germanium solute at the Σ11[1-10](113) symmetrical tilt grain boundary in face-centered cubic copper, Cu substitutional site, 2.2 Å off the boundary plane, 1 solute/0.85 nm²
functional: r²SCAN
remark: this method missed its lab check
energy of the segregated solute minus that of the solute on a substitutional site in bulk Cu: -0.04 eV